O$_{3}$PbTh in Pm$\bar{3}$m, no. 221 (start: r²SCAN) was studied in GW (G₀W₀@r2SCAN), where its calculated energy band gap equals 1.91 eV.